Simulation summary

InP, ($\mathrm{S_{P}}$ + $\mathrm{O_{P}}$) complex, charge +1, spin 1/2, about Cs symmetry, nucleus: In with 4 P at 2.55 to 2.58 Å, 7.05 Å from the atom with the most spin, mean of 2 alike by HSE06 (remark: this charge is never the stable one; the isotropic part lacks core polarization) => isotropic hyperfine coupling constant a$_{iso}$ for ¹¹⁵In 68.2 MHz, axial component of the ¹¹⁵In hyperfine tensor, (A∥ − a$_{iso}$)/2 2.65 MHz
MoHCp(CO)3 adsorbed on Mo(110) precovered with 9.1 NH per nm², surface cell area 1.75 nm² by rev-vdW-DF2 (remark: this method missed its lab check on clean surfaces; an adsorbed state may be short-lived; it may split as it lands; the layer has a lower arrangement that the search missed) => E$_{ads}$ (negative if bound) -4.28 eV, change in adsorbate binding energy from the clean surface (positive = weakened, negative = strengthened) 1.19 eV
As vacancy near the HfO$_{2}$/In-terminated InAs(001) interface, depth 5.0 Å into InAs from interface 1 (top cation-terminated InAs(001)/HfO$_{2}$ interface), bonded to 4 In by HSE06 (remark: one site in one model; one charge is only metastable; the defect moves or rebonds away from this site; not converged with the cell's size; this method missed its lab check) => -2/-3 CTL referenced to the VBM of amorphous HfO$_{2}$ 3.59 eV, energy from the -2/-3 transition level up to the amorphous HfO$_{2}$ CBM 1.96 eV
surface obtained from bare a-InGaZnO$_{4}$ by exchanging 7.7 O per nm² for 2 Cl apiece, 1.16 nm² surface cell by r2SCAN+rVV10 (remark: a rebuilt layer, which a real surface needn't reach; one patch of a glass that a learned potential made) => mean Bader charge on the unmodified surface, lifted Zn bonded to 3 added Cl 1.28 e, Bader charge after modification (mean), lifted surface Zn bonded to 3 added Cl 1.25 e, average length on the unmodified surface of the back bonds to O that stay intact, for surface Zn later lifted and bonded to 3 added Cl 1.866 Å, average length of the remaining back bonds to O on the modified surface, for lifted surface Zn binding 3 added Cl 1.883 Å
wurtzite GaN in P63mc, As on N's site next to a vacancy of N, net spin 1 μB at charge +2 and 0 μB at charge +1 by r2SCAN (remark: one charge is never the lowest (negative U); one charge would lose its carrier to a band; this method missed its lab check) => E(2+/1+) - E$_{VBM}$ -0.06 eV, E$_{CBM}$ - E(2+/1+) 2.43 eV
HfZrO4 in Pc, Ga on Hf's site next to Ta on Hf's site, polar orthorhombic phase, Hf and Zr in alternate (001) planes, charge -1, spin 1/2, about C1 symmetry, nucleus: Hf with 7 O at 2.04 to 2.26 Å, 3.77 Å from the atom with the most spin by HSE06 (remark: hardly checked against measurements for such a metal; the isotropic part lacks core polarization) => A$_{iso}$(¹⁷⁷Hf) 2.49 MHz, ¹⁷⁷Hf anisotropic hyperfine parameter b (A∥ = a + 2b) 0.39 MHz
interstitial hydrogen near the Al$_{2}$O$_{3}$/Si(001) heterointerface, 0.5 Å into the amorphous Al2O3 from interface 1, the upper (001) face of Si against Al2O3, bonded to 1 O at charge +1, bonded to 1 Al at charge -1, Fermi level at the VBM of Si, against H2 molecules by HSE06 (remark: one site in one model; its rebonding leaves an atom further out short of a bond; not checked against measurements) => formation energy of the defect with charge q = 0 0.74 eV
Si0.5Ge0.5(100), with OH on each dimer's Si and H on its Ge, on alternate sides of the row, O atom (bonded to Si and Ge of the surface) of reacted RuO4 (split into O2Ru (on Ge and Si), O (on Si) and O (on Ge and Si)), coverage 0.82 per nm² by r2SCAN on r2SCAN+rVV10 geometries (remark: one random arrangement of the alloy; other products may be lower) => net Bader charge of the oxygen atom in the ground state -1.46 e, final-state partial charge on O from Bader analysis, including the charge of the core hole -0.88 e, screening electrons gained by the adsorbate with the core hole (Bader count, which overstates charge transfer) 0.39
AlN, ($\mathrm{Si_{Al}}$ + $\mathrm{Be_{Al}}$) complex, lowest-energy structure taken separately for each charge by HSE06 (remark: not checked against measurements) => minimum principal component of the elastic dipole tensor for q = 0 (positive = expansive) -11.2 eV, P$_{2}$ (q = 0), elastic dipole tensor eigenvalue with P$_{1}$ ≤ P$_{2}$ ≤ P$_{3}$ (positive for expansion) -10.2 eV, highest principal component of the elastic dipole tensor, P$_{max}$ (charge state 0, positive for expansion of the host) -9.4 eV
reaction N2H4* → 2 NH2* on Ru(10-15) precovered with 1.2 dmbd per nm², 1.69 nm² cell, dmbd: 2,3-dimethylbutadiene by harmonic transition-state theory on r2SCAN+rVV10//rev-vdW-DF2 (remark: the same calculation in rev-vdW-DF2 missed its lab check on clean surfaces' barriers) => lg(k$_{fwd}$/s⁻¹) at 200 °C 8.4, lg(k$_{fwd}$/s⁻¹) at 300 °C 9.4, lg(k$_{fwd}$/s⁻¹) at 400 °C 10.0, log10(k$_{rev}$/s⁻¹) at 300 °C, per site at unit coverages -15.4
a-Si$_{3}$N$_{4}$ (NH$_{2}$ areal density = 4.3 nm⁻², NH areal density = 4.3 nm⁻²), etch step (*N)3Si(OH) + H2O(g) + H2O(g) → (*N)2Si(OH)2 + *NH + H2O(g) (H2O breaking the Si-N back bond, with a second H2O as the proton's relay), 1.16 nm² slab cell, reaction at the Si with starting bonds of 1.65 Å to O and 1.74, 1.75 and 1.77 Å to N, of which the 1.75 Å one is cleaved by RPBE//r2SCAN+rVV10 (remark: r2SCAN+rVV10 missed its lab check on barriers; a lower path may exist; its edge-sharing tetrahedra may be unusually reactive; one patch of a glass that a learned potential made; one site of one small amorphous model; the surface is metastable, as it has a lower form) => activation barrier relative to the adsorbed reactants 3.04 eV, E$_{TS}$ (relative to separated reactants) 2.69 eV, reverse barrier from the adsorbed products 2.77 eV
alpha-As$_{2}$Se$_{3}$, $\mathrm{Rh_{As}}$, site 4e (3 × Se, mean bond length 2.42 Å) by G₀W₀@r2SCAN + r2SCAN+rVV10 relaxation energies (remark: less sure for a partly filled d or f shell; not converged with the cell's size; not checked against measurements) => E(0/1-) - E$_{VBM}$ 1.56 eV
single germanium adatom on a bare ZrN(100) surface by transition-state theory on r2SCAN+rVV10 (remark: this method missed its lab check on barriers; the program warned about an electronic state) => jump rate per path along the easiest diffusion direction at 25 °C 7.1e-17 s⁻¹, jump rate per path along the easiest diffusion direction at 100 °C 4.3e-11 s⁻¹, jump rate per path along the easiest diffusion direction at 250 °C 0.00017 s⁻¹, jump rate per path along the easiest diffusion direction at 400 °C 0.75 s⁻¹
amorphous GaZnO_x (Ga/Zn = 5/1), Ga atom (neighbours O at 1.85, 1.91 and 1.92 Å; nearest metal Zn at 2.86 Å; 1.73 Å from the defect) with the most spin in its sphere at an O vacancy with two H 2.3 and 2.4 Å away (charge +1; as H2; the missing O was bonded to 3 Ga; the metals nearest to the vacant site are Ga at 1.7 Å, Ga at 2.6 Å, Ga at 2.8 Å, Ga at 2.9 Å and Ga at 3.4 Å) by HSE06 on r2SCAN geometries (remark: a learned potential made the glass; this form is never the stable one in HSE06) => s contribution to the local spin moment in the PAW sphere 0.212 electrons, p-projected spin density integrated over the atomic PAW sphere 0.138 electrons, atomic d spin population ρ$_{d}$ within the PAW radius 0.001 electrons
α-cristobalite SiO2(101) with 4.9 single silanols per nm², reaction Ge-O-H* + ZnEt2 → Ge-O-ZnEt* + C2H6 (next cycle's ligand exchange; following O-H* + GeCl4 → O-GeCl3* + HCl and then O-GeCl3* + H2O → O-GeCl2(OH)* + HCl and then O-GeCl2(OH)* + H2O → O-GeCl(OH)2* + HCl and then O-GeCl(OH)2* + H2O → O-Ge(OH)3* + HCl; the grafted Ge is bonded to one O of the surface), 1.63 nm² cell by r2SCAN+rVV10 (remark: this method missed its lab check on barriers) => energy barrier relative to the adsorbed reactants 0.80 eV, energy of the transition state with respect to the infinitely separated reactants -0.02 eV, effective barrier with desorption included (largest climb from any state to a later one along the reaction path) 0.80 eV
pristine Ir(111), band of the antisymmetric C-H stretch of CH3 bonded to Si (6 modes per cell) at the reacting site after the step SiHMe3 → SiMe3* + H*, cell area 1.0 nm² by r2SCAN+rVV10 (remark: the product may have lower forms) => average bond length for the stretching mode 1.097 Å, interatomic force constant along the bond axis, from the Cartesian Hessian 29.4 eV/Å²
Hf segregant at the Ta-terminated Cu(111)/WC-type TaN(0001) coincidence interface, one solute per 0.66 nm² of interface, lattice-matched at 4:3 surface cells with a 30° twist, mismatch strain of -0.6% and -0.6% taken up by TaN by PBEsol (remark: the same calculation in r2SCAN missed its lab check; an idealized interface, with no sites tried inside the TaN; the conductor would break within itself first) => Rice-Wang change in work of separation per solute atom, solute on the Cu fracture surface (negative if embrittling) -0.04 eV
HfSiO$_{4}$ in I4$_{1}$/amd, #141, ($\mathrm{Y_{Hf}}$ + $\mathrm{B_{Si}}$) complex, charge -1, spin 1/2, about Cs symmetry, nucleus: Si with 4 O at 1.62 to 1.63 Å, 4.84 Å from the atom with the most spin by r2SCAN on HSE06 geometries (remark: the isotropic part lacks core polarization) => ²⁹Si Fermi contact term 1.35 MHz, anisotropic ²⁹Si hyperfine constant b (A∥ = a + 2b) -0.33 MHz
sapphire (Al$_{2}$O$_{3}$), $\mathrm{Cr_{Al}}$, charge -2, spin 5/2, about C3 symmetry, nucleus: O with 3 Al at 1.78 to 1.87 Å, 2.5 Å from the atom with the most spin, mean of 3 alike by DD-PBE0 on HSE06 geometries => ¹⁷O Fermi contact term -8.77 MHz, ¹⁷O dipolar hyperfine coupling T (A∥ = a$_{iso}$ + 2T) -1.12 MHz, eQV_zz/h at the ¹⁷O nucleus 3.13 MHz, Voronoi spin population of the atom 0.046 electrons
monoclinic HfO$_{2}$ in P2$_{1}$/c, #14, $\mathrm{W_{i}}$, net magnetization 1 μB (q = +5), 0 μB (q = +4) by r2SCAN (remark: the spin is unsure; an unsure charge correction; such values missed their lab check) => relaxation energy in charge state +5, from the equilibrium geometry of charge state +4 0.78 eV, mean number of phonons emitted (Huang–Rhys factor) on relaxing in charge state +5 from the charge +4 geometry 18, effective phonon energy ħΩ in charge state +5, along the +5/+4 configuration coordinate 35 meV, relaxation energy in charge state +4, from the equilibrium geometry of charge state +5 0.79 eV, mean number of phonons emitted (Huang–Rhys factor) on relaxing in charge state +4 from the charge +5 geometry 18, effective phonon energy ħΩ in charge state +4, along the +5/+4 configuration coordinate 35 meV
Ta(CH$_{3}$)$_{3}$Cl$_{2}$* → Ta(CH$_{3}$)$_{3}$Cl* + Cl* on Ta-precovered, Al-terminated Al$_{3}$Ta(110) (17.9 Ta/nm²), surface cell area 1.4 nm² by RPBE//rev-vdW-DF2 (remark: it binds differently on the clean surface) => coverage-induced shift of the transition-state energy from its clean-surface value, both relative to the gas phase -4.16 eV
a single W adatom on Al(111) with Mn in a quarter of its top layer by PBEsol (remark: the same calculation in r2SCAN+rVV10 missed its lab check on metal adatoms; the added element's arrangement is assumed; one such structure, met by chance) => adsorption energy from the free atom, once it has entered or rearranged the surface -9.135 eV
solid Ce2(dme)3(hfac)6, molecular solid with P21/c symmetry, 2-formula-unit primitive cell, idealized ordered version of a disordered crystal by rev-vdW-DF2 (remark: this method missed its lab check on differences between like compounds; this functional's sublimation energies depend on the pseudopotentials) => E$_{sub}$ (no ZPE or thermal corrections) 241.8 kJ mol⁻¹, enthalpy of sublimation at 298 K, estimated as the static sublimation energy minus 2RT 236.8 kJ mol⁻¹, crystal dissociation energy into unrelaxed monomers 266.5 kJ mol⁻¹, single-molecule energy change on optimisation in vacuo from the solid-state geometry -24.8 kJ mol⁻¹
fluorinated m-ZrO$_{2}$($\bar{1}$11) with 18.0 F/nm², ligand transfer F* + NbCl5 → Cl* + NbFCl4, which hands Cl to a top Zr atom (originally bonded to 5 F and 3 O), 1.33 nm² surface cell by ωB97M-V//r2SCAN+rVV10 (remark: r2SCAN+rVV10 missed its lab check on barriers; a higher saddle may lie on the way; the starting site has a lower form; the surface is metastable, as it has a lower form) => activation barrier relative to the adsorbed state 0.46 eV, E$_{TS}$ relative to the separated reactants -0.42 eV, reverse barrier from the adsorbed products 0.04 eV